{"compound": "bare Mo(110)", "system": "H2 adsorbed on a full inhibitor layer of benzaldehyde (bound by benzaldehyde → C7H5O* + ½ H2; 2.0 per nm²), 1.54 nm² cell", "method": "r²SCAN+rVV10", "shortest distance from the molecule's H to the surface's Mo [angstrom]": 1.86, "maximum H-H bond elongation in the molecule upon adsorption [%]": 20, "net Bader charge of the adsorbed molecule [e]": -0.18}